Computed values

Within r²SCAN+U fit to orders, Monte Carlo, inverse spinel Fe2NiO4 [Imma, no. 74] (transition: Curie) is found to have a Curie temperature T_C by total-energy mapping of 714 K. Measurements on Fe2NiO4 (trevorite, Fd-3m) find a Curie temperature of 585 °C.